First-principles data

| formula | space group | case | experiment | method | remark | result |
|---|---|---|---|---|---|---|
| cadmium(II) bromide (CdBr2) | - | ultrathin sheet, on the lattice of HgBr2 | - | r2SCAN | doubtful | hole mass (harmonic mean over directions) 1.552 m_e |
| ordered Mg0.25Zn0.75Se0.25Te0.75 | P3m1 | at 3 GPa | - | PBEsol | - | hole mass (harmonic mean over directions) 0.272 m_e |
| sodium bismuth sulfide (NaBiS2) | R-3m | -0.8% biaxial strain in the (0001) plane | - | PBE | doubtful | hole mass (harmonic mean over directions) 0.897 m_e |
| Ba2YInSe5 | Cmc21 | -1% biaxial strain in the (001) plane | - | r2SCAN | - | hole mass (harmonic mean over directions) 0.547 m_e; energy relative to the unstrained cell 1.352 meV/atom; mean in-plane stress, positive in tension -0.665 GPa |
| ordered W0.5Mo0.5S1.5Se0.5 | P3m1 | -1% biaxial strain in the (0001) plane | - | PBE+D3(BJ) | - | hole mass (harmonic mean over directions) 0.794 m_e; energy relative to the unstrained cell 3.397 meV/atom; mean in-plane stress, positive in tension -2.874 GPa |
| B2NP | R3m | - | - | GFN1-xTB (tight binding) | - | hole mass (harmonic mean over directions) 0.321 m_e; shear modulus (Hill average) 170.8 GPa; Young's modulus (Hill average) 404.6 GPa; elastic constant C11 412.4 GPa; elastic constant C12 83.87 GPa |
| ordered GaAs0.75P0.25 | Cm | -1% biaxial strain in the (001) plane | - | PBE+D3+SOC | - | hole mass (harmonic mean over directions) 0.138 m_e |
| ordered MgSe0.8Te0.2 | I-4m2 | - | - | PBEsol | - | hole mass (harmonic mean over directions) 0.705 m_e |
| zinc metagermanate (ZnGeO3) | R3c | on the lattice of ZnSnO3 | - | PBEsol | doubtful: the gap is so narrow that the bands may be inverted | hole mass (harmonic mean over directions) 2.212 m_e |
| SnCdTl2Te4 | I-42m | - | - | MS2 | - | hole mass (harmonic mean over directions) 0.437 m_e |
| ordered LiTa0.5Nb0.5O3 | P4/m | - | - | PBE | - | hole mass (harmonic mean over directions) 1.737 m_e |
| h-BN | P63/mmc | +2.4% uniaxial strain along [11-20], other dimensions held | - | non-SCC DFTB+LJ (tight binding) | doubtful | hole mass (harmonic mean over directions) 0.999 m_e |
| Pb3Zr2TiO9 | Pm | - | - | PBE | - | hole mass (harmonic mean over directions) 0.587 m_e |
| KNaH4N2 | Pm | at 4.5 GPa | - | mBJ | doubtful | hole mass (harmonic mean over directions) 2.286 m_e |
| CaLa2S4 | I-42d | +2% biaxial strain in the (001) plane, other dimensions held | - | vdW-DF2 | - | hole mass (harmonic mean over directions) 0.857 m_e |
| SnSi4C5 | P3m1 | -0.75% biaxial strain in the (0001) plane | - | GFN1-xTB (tight binding) | - | hole mass (harmonic mean over directions) 1.136 m_e; energy relative to the unstrained cell 2.046 meV/atom; mean in-plane stress, positive in tension -3.790 GPa |
| cadmium sulphide (CdS) | P3m1 | +3% biaxial strain in the (0001) plane | unstrained CdS (wurtzite, zincblende): hole mass = 0.8 m_e (300 K) | LDA | - | hole mass (harmonic mean over directions) 0.269 m_e |
| Hf2LaNaS6 | Amm2 | - | - | r2SCAN | - | hole mass (harmonic mean over directions) 0.739 m_e |
| Mg4As2O9 | P-3c1 | - | - | PBE | doubtful | hole mass (harmonic mean over directions) 2.679 m_e |
| ordered W0.5Mo0.5S2 | P-6m2 | +1.5% biaxial strain in the (0001) plane | - | optB88-vdW | - | hole mass (harmonic mean over directions) 0.616 m_e |
| Sc3GaO6 | R3 | - | - | r2SCAN+rVV10 | doubtful | hole mass (harmonic mean over directions) 1.591 m_e |
| cristobalite-type boron phosphate | - | +1% uniaxial strain along [100] | - | PBE+D3(BJ) | doubtful | hole mass (harmonic mean over directions) 2.277 m_e |
| YScMgO4 | Aem2 | at 12 GPa | - | PBE | doubtful | hole mass (harmonic mean over directions) 2.615 m_e |
| WSSe | Cm | +1.6% biaxial strain in the (100) plane, other dimensions held | - | GFN1-xTB (tight binding) | - | hole mass (harmonic mean over directions) 0.700 m_e; energy relative to the unstrained cell 6.214 meV/atom; mean in-plane stress, positive in tension 3.361 GPa |